TiF2 (Fm-3m) was studied in RPBE//rev-vdW-DF2 (remark: open d shells are described poorly without a U; only collinear orders in a small cell were searched), where its total magnetization per formula unit equals 2 μ_B and its maximum on-site magnetic moment equals 1.83 μ_B.
the titanium chloride Ti₇Cl₁₆ (#58) was studied in rev-vdW-DF2 (remark: open d shells are described poorly without a U; only collinear orders in a small cell were searched), where its total magnetization per formula unit equals 0.00 μ_B and its maximum on-site magnetic moment equals 1.33 μ_B.
CoO (R3m) was studied in r2SCAN+rVV10//rev-vdW-DF2 (remark: has imaginary modes; open d shells are described poorly without a U; only collinear orders in a small cell were searched), where its total magnetization per formula unit equals 0.00 μ_B and its maximum on-site magnetic moment equals 2.44 μ_B. Experiment gives CoO (rock salt, Fm-3m) an ordered moment of 3.8 μB (for Co).
molybdenum pentafluoride (#12) was studied in optB88-vdW//rev-vdW-DF2 (remark: has imaginary modes; open d shells are described poorly without a U; only collinear orders in a small cell were searched), where its total magnetization per formula unit equals 0.00 μ_B and its maximum on-site magnetic moment equals 0.72 μ_B.